DFT results

Within RPBE, full-Heusler DyPd2Bi (compare: mixture) (remark: 4f levels left out) is found to have a GGA-RPBE energy gap of 0.00 eV. trigonal Bi2PtTeSe4 in P3m1 (compare: mixture) was studied in RPBE, where its GGA-RPBE energy gap equals 0.54 eV.